Computed values

| crystal | symmetry | system | theory | remark | mh* (harmonic average over directions) [mₑ] |
|---|---|---|---|---|---|
| BaBiSe2F | P4/nmm, No. 129 | +1.5% uniaxial strain along [110], other dimensions held | AM05 | doubtful | 1.862 |